Simulation summary

Si (Fd-3m) with O on 1.56% of the Si sites (7.7×10²⁰ cm⁻³), periodic array of neutral dopants, at the undoped r2SCAN lattice, site symmetry mm2, no spin-orbit coupling by HSE06 on r2SCAN geometries (remark: not checked against measurements) -> VBM energy of the doped crystal relative to the pristine VBM, after alignment at the host cores -0.078 eV, spectral weight retained by the valence band edge 83 %, O share of the VB edge 1.1 %, change in CBM energy due to doping, with the host atom cores as reference 0.026 eV, spectral weight PKm(k) of the conduction band edge state 86 %, fraction of the conduction band edge state on oxygen 1.0 %